DFT results

Q: What does DFT (PBEsol) give for VTi(001) surface (space group P4/nmm) (19.3 Å thick film)?
A: The surface energy is 1.61 J m-2.

Task: estimate the DFT (PBEsol) result for SnPb5S4Se2(10-10) surface (space group P-3m1) (3.6 Å thick film).
Answer: surface energy 0.52 J m-2

Q: What does HSE06 hybrid DFT give for AlGa2NP2(100) surface (space group I-4m2) (5.5 Å thick film)?
A: The surface energy is 0.98 J m-2.

Q: What does SCAN+rVV10 give for Al4TaTi(010) surface (space group Cmcm) (6.1 Å thick film) (remark: doubtful: it includes the strain energy of another functional's geometry)?
A: The surface energy is 2.09 J m-2.

Q: What does rev-vdW-DF2 give for ordered Cd0.5Zn0.5Se(100) surface (space group Pmn21) (6.2 Å thick film) (remark: doubtful: it includes the strain energy of another functional's geometry)?
A: The surface energy is 0.40 J m-2.

Task: estimate the PET-OMat-S (machine-learned potential) result for NiCoGe(110) surface (space group Pmc21) (10.0 Å thick film).
Answer: surface energy 1.80 J m-2

As measured, Ta (Im-3m) has a mean surface energy of 2.5 J/m² (solid at melting point).
Q: What does PET-MAD-S 1.6 (machine-learned potential) give for body-centered cubic tantalum(311) surface (5.4 Å thick film)?
A: The surface energy is 3.07 J m-2.

Q: What does SG4 give for ZrSnS3(010) surface (space group Pnma) (7.4 Å thick film) (remark: doubtful: it includes the strain energy of another functional's geometry)?
A: The surface energy is 0.48 J m-2.

Q: What does MS1 give for GaInAuCa(110) surface (space group Cmc21) (12.5 Å thick film) (remark: doubtful: it includes the strain energy of another functional's geometry)?
A: The surface energy is 0.97 J m-2.

Task: estimate the DFT-LDA result for ordered Hg0.2Zn0.8Te(100) surface (space group Imm2) (8.7 Å thick film) (remark: doubtful: it includes the strain energy of another functional's geometry).
Answer: surface energy 0.44 J m-2

Task: estimate the MACE-MPA-0+D3(BJ) (machine-learned potential) result for the (100) surface of Al2S3 (aluminium sulfide) (space group C2/m) (14.9 Å thick film).
Answer: surface energy 0.40 J m-2

Q: What does PET-MAD-S 1.6+D3(BJ) (machine-learned potential) give for AgScFr2Cl6(110) surface (space group Fm-3m) (7.3 Å thick film)?
A: The surface energy is 0.34 J m-2.

Task: estimate the r2SCAN meta-GGA result for CoScBN(100) surface (space group P4/nmm) (9.9 Å thick film).
Answer: surface energy 2.59 J m-2

Q: What does MACE-MPA-0 (machine-learned potential) give for CuRu2O6(100) surface (space group P42/mnm) (9.0 Å thick film)?
A: The surface energy is 0.70 J m-2.

Q: What does r2SCAN meta-GGA give for MgCa2Se3(100) surface (space group Immm) (6.1 Å thick film)?
A: The surface energy is 0.97 J m-2.

Q: What does PET-OMat-S (machine-learned potential) give for ordered Hg0.5Zn0.5Se0.5Te0.5(100) surface (space group Pmn21) (6.4 Å thick film)?
A: The surface energy is 0.15 J m-2.